First-principles data

PBEsol+DMFT predicts that W2MoVO8 (Cmm2) has a mass enhancement factor of 1.647.
PBEsol+DMFT gives a 2D sheet of S$_{2}$Se$_{2}$SnV (P2/m) (2 layers) (remark: doubtful: the cells may differ in a second way, such as a distortion that only some of them made, so their differences needn't come from the stated change) a mass enhancement factor of 1.704.